DFT results

When an inhibitor layer of aniline (bound by aniline → C6H6N* + ½ H2) on bare Ru(0001) (1.57 nm² cell, 0.6 molecules per nm²) is calculated with r2SCAN+rVV10, the projected vdW area of the molecules per unit surface area, overlaps counted once is 0.25, the diameter of the widest gap between adsorbed molecules is 8.2 Å and the mean molecular height above the surface, measured to the topmost atom is 2.6 Å.